At the DFT (r2SCAN) level, Fe<sub>9</sub>Pt<sub>2</sub>Ni (space group P4/mmm) shows a magnetic moment of 2.31 μ_B/atom.